According to PBEsol, a nickel-on-platinum substitution (site 1 of 4) in GaPt$_9$V$_2$ [P4/mmm] (with 5.56% nickel) has a lattice constant a of 3.864 Å, a lattice constant c of 11.54 Å, a mean distance from the doped site to its 12 nearest neighbours of 2.724 Å and a change in volume per atom of -1.294 %.
At the r2SCAN level, ordered Sn$_{0.5}$GeSi$_{0.5}$Pb [Cm] shows a density of states within about 0.4 eV of the Fermi level of 0.158 states/eV per atom and an energy of mixing from SnGe4Si and SnPb4Si in the Cm structure of 67.91 meV/atom.
According to HSE06, a neutral Sb vacancy in Sc6Sb2P [P-62m] (27-atom cell, from the pure elements) (remark: doubtful: it includes the strain energy of another functional's geometry) has a defect formation energy of 3.90 eV.
At the PET-OMat-S+D3(BJ) (machine-learned potential) level, a neutral C-on-N antisite in C3N [Cmmm] (32-atom cell, C-rich) shows a defect formation energy of 3.26 eV.
According to PBEsol, the (100) facet of CoNi$_4$Pd$_3$ [I4/mmm] (slab thickness = 5.5 Å) has a density of states within about 0.2 eV of the Fermi level of 1.439 states/eV per atom, a spin polarisation near the Fermi level of -74.20 % and a largest spin moment on one atom of 2.031 μB.
At the PET-OMAD-S (machine-learned potential) level, Ga$_2$SeSi [I$\bar{4}$2d] shows an energy of formation of -0.23 eV per atom.
According to HSE12s, the neutral palladium self-interstitial in Pd$_2$Te$_3$ [R$\bar{3}$m] (35-atom supercell) has a density of states within about 0.4 eV of the Fermi level of 0.454 states/eV per atom.
According to r2SCAN, a neutral vacancy on the hafnium sublattice (3-fold site) in Hf$_2$N$_3$Zr$_2$ [R3m] (28-atom supercell, elemental reference states) has a defect formation energy of 3.34 eV.
According to HSE06, RaS$_4$Sr$_3$ [Cmmm] has a theoretical widest gap near the Fermi level of 3.330 eV and a theoretical gap between filled and empty levels of 3.330 eV.
According to PBEsol, B substituting for Si (site 3 of 4) in SiO2 [P21/c] (1 in 16) has a substitution energy of 4.24 eV.
At the PBEsol level, the (001) surface of SrPo [Fm-3m] (6.8 Å film) shows a surface energy of 0.30 J/m².
At the PET-OMAD-S (machine-learned potential) level, the (100) facet of Mg$_2$N$_2$Zn [I4/mmm] (slab thickness = 9.4 Å) shows a surface energy of 1.61 J/m².